First-principles data

r²SCAN+rVV10 gives the 121Sb Mössbauer resonance in LaSbTe (P4/nmm) an isomer shift (IS) at the Sb site relative to InSb of -1.20 mm/s, a Mössbauer quadrupole coupling of antimony of 20.61 mm/s, an electric field gradient Vzz at Sb of -47.0 ×10²¹ V/m² and a η of the EFG at Sb of 0.00.
r²SCAN predicts that the 121Sb Mössbauer resonance in Na3SbF6 (P2_1/c) has an isomer shift (IS) at the Sb site relative to InSb of -12.45 mm/s, a Mössbauer quadrupole coupling of antimony of -1.05 mm/s, an electric field gradient Vzz at Sb of 2.40 ×10²¹ V/m² and a η of the EFG at Sb of 0.95.